DFT results

With Meep, on r2SCAN+U with the gap of HSE06, we obtain for CuTiO₃ (Ibca, no. 73) a WGP ER (λ = 193 nm) of 40.8 dB and a WGP transmittance at 193 nm of 28 %.
With r2SCAN meta-GGA, we obtain for AgZn3AuO5 (Cm) (temperature: 300) a largest eigenvalue of κ_lat (r2SCAN, phonon BTE, T = 300 K) of 24.25 W/(m·K), an isotopically pure average lattice thermal conductivity at 300 K (r2SCAN, BTE) of 14.93 W/(m·K), a four-phonon scattering fraction for heat-carrying modes at 300 K from the Boltzmann transport equation with r2SCAN of 15.0 %, a phonon MFP at 50% of cumulative κL at 300 K from the Boltzmann transport equation with r2SCAN of 30.5 nm, a r2SCAN-BTE κl ∥ a at 300 K of 10.79 W/(m·K) and a phonon thermal conductivity along b at 300 K from r²SCAN Boltzmann transport calculations of 24.25 W/(m·K).